Simulation summary

With r2SCAN, we obtain for the O-site N dopant in amorphous InGaZnO (In/Ga/Zn = 2/2/1) (charge +1, as N bonded to an O, with O bonded to Ga at 1.82 Å, and N bonded to Ga at 1.95 Å, Ga at 2.10 Å, In at 2.14 Å) (remark: a learned potential made the glass) a O-N bond length of 1.468 Å, a highest harmonic wavenumber of the defect's atoms, with the host held of 900 cm-1, a Bader charge of that O of -0.84 e and a Bader charge of that N of -0.90 e.